r²SCAN+rVV10 gives a cubic gallium antimonide (110)/orthorhombic germanium monosulfide (100) stack an interfacial work of separation of 0.284 J/m², a shortest nearest-neighbor distance across the interface of 3.38 Å and an interface dipole potential of -0.127 eV. r²SCAN+rVV10 gives a pyrochlore-type lanthanum zirconate (110)/cubic germanium telluride (110) stack an interfacial work of separation of 0.489 J/m², a shortest nearest-neighbor distance across the interface of 1.85 Å and an interface dipole potential of -1.34 eV. r²SCAN+rVV10 predicts that a face-centered cubic aluminum(111)/hexagonal hafnium diboride (0001) stack, lattice match 2 has an interfacial work of separation of 3.73 J/m², a shortest nearest-neighbor distance across the interface of 2.71 Å and a ΔΦ (Al relative to HfB₂) of -0.682 eV. r²SCAN+rVV10 predicts that a face-centered cubic lead(111)/rhombohedral KYS₂(0001) stack, lattice match 2 (remark: this method failed a lab check: work of separation) has an interfacial work of separation of 0.180 J/m². r²SCAN+rVV10 gives an orthorhombic Bi₂GeO₅(100)/cubic aluminum phosphide (100) stack an interfacial work of separation of 2.52 J/m², a shortest nearest-neighbor distance across the interface of 1.72 Å and an interface dipole potential of 1.10 eV. r²SCAN+rVV10 predicts that a tantalum nitride (10-10) (P-62m)/palmierite-type barium orthovanadate (0001) stack (remark: this method failed a lab check: work of separation) has an interfacial work of separation of 2.42 J/m². r²SCAN+rVV10 predicts that a cubic Mo₃Ga(100)/hexagonal chromium antimonide (0001) stack, lattice match 3 has an interfacial work of separation of 3.31 J/m², a shortest nearest-neighbor distance across the interface of 2.50 Å and a ΔΦ (Mo₃Ga relative to CrSb) of 0.573 eV. r²SCAN+rVV10 gives an orthorhombic lanthanum gallate (100)/tetragonal copper zinc germanium sulfide (110) stack, lattice match 2 an interfacial work of separation of 0.790 J/m², a shortest nearest-neighbor distance across the interface of 1.92 Å and an interface dipole potential of -0.308 eV.